Formula & Symmetry & Method & Mean electron effective mass [m_e] \\
\hline
Tl$_2$YPuS$_4$ & P2/m & r²SCAN+rVV10 & 7.90 \\
YZr$_2$F$_{11}$ & Ibam & r2SCAN & 3.00 \\
GdCo$_3$O$_6$ & C2/m & r²SCAN+U & 1.30 \\
YBiO$_2$I$_2$ & P4mm & r²SCAN+rVV10 & 0.28 \\
CsCl$_2$F & P4/mmm & r²SCAN+rVV10 & 0.57 \\
EuPaO$_4$ & R-3m & r2SCAN & 8.70 \\
Ba3HfS5 & I4/mcm & r²SCAN+rVV10 & 1.40 \\
C$_{11}$H$_{12}$ClO$_4$P & P-1 & r²SCAN+rVV10 & 3.70 \\
C$_6$H$_{14}$Mo$_2$N$_2$O$_8$S$_4$Zn & P2$_1$ & r²SCAN+rVV10 & 47.00 \\
C8H14O5 & P21 & r²SCAN+rVV10 & 1.90 \\
C$_{13}$H$_{14}$N$_2$O$_6$ & P1 & r²SCAN+rVV10 & 7.50 \\
CsDyVBr$_6$ & P312 & r²SCAN+U+rVV10 & 7.70 \\
BaAgSb & P-6m2 & r²SCAN+rVV10 & 0.59 \\
CsBCl$_3$ & Pnnm & r²SCAN+rVV10 & 0.79 \\
AgVO(AsO$_4$) & C2/c & r²SCAN+U & 1.70 \\
RbGaCl3 & P21/c & r²SCAN+rVV10 & 4.40 \\
potassium bismuth sulfide & R-3m & r²SCAN+rVV10 & 0.29 \\
PbYSbI$_2$ & P3m1 & r²SCAN+rVV10 & 0.74 \\
Rb$_2$NbI$_2$Cl$_4$ & Fmmm & r²SCAN+rVV10 & 1.50 \\
Cs3VOF5 & I4mm & r²SCAN+U & 7.10 \\
GdDyCu$_2$O$_4$ & P-3m1 & r2SCAN & 0.93 \\
bismuth thiophosphate & P2$_1$/c & r²SCAN+rVV10 & 0.81 \\
MgHg$_2$S$_3$ & Imm2 & r²SCAN+rVV10 & 0.14 \\
KLiGeO$_3$ & Cmcm & r2SCAN & 0.50 \\
yttrium chromite & C2/c & r²SCAN+U & 1.20 \\
Al$_2$SiO$_5$ & Pnnm & r2SCAN & 0.47 \\
cubic cuprous nitride & - & r2SCAN & 0.22 \\
La2ZnPdO6 & R-3 & r2SCAN & 1.40 \\
C10H4Ba2O9 & C2/c & r²SCAN+rVV10 & 2.40 \\
K$_3$Y$_3$TiS$_8$ & R-3m & r²SCAN+rVV10 & 2.00 \\
Cu$_2$In$_2$SiS$_6$ & Cc & r2SCAN & 0.24 \\
K$_3$HF$_2$ & Immm & r2SCAN & 1.10 \\